Computed values

r2SCAN gives rhombohedral Bi2MgK2Rb2 (space group R-3m) a V/N of 50.2 Å^3/atom.
PBEsol predicts that trigonal NbBaSb2O8 (space group P-3m1) has a near-Fermi-level density of states (DOS, window half-width ≈ 0.4 eV) of 0.208 states/eV per atom.
LDA predicts that trigonal Hg4S2SeTe (space group P3m1) (remark: doubtful: it includes the strain energy of another functional's geometry) has a formation energy per atom of -0.18 eV/atom.
LDA gives hexagonal Al3Ir2RuSc3 (space group P-62m) a V/N of 15.9 Å^3/atom.